Simulation summary

r2SCAN+rVV10 gives a shorted thin-film capacitor of wurtzite-structured Al$_{0.67}$Sc$_{0.33}$N(0001) with N-terminated TaN(111) as top and bottom electrodes (8-cation-layer film, minority cations ordered in zigzag chains, rocksalt TaN electrodes strained to the film lattice, monodomain with sharp interfaces, at the contact where P points toward the electrode) (remark: not checked against measurements; the electrode is strained by up to 5.4%; an electrode reconstructed) a N$_{contacts}$/A for Al(film)–N(electrode) of 7.2 per nm², a smallest interatomic separation between film-side Al and electrode-side N of 1.92 Å, a mean interfacial bond length between film Al and electrode N of 1.92 Å, a N$_{contacts}$/A for Sc(film)–N(electrode) of 3.6 per nm², a smallest interatomic separation between film-side Sc and electrode-side N of 2.12 Å and a mean interfacial bond length between film Sc and electrode N of 2.12 Å.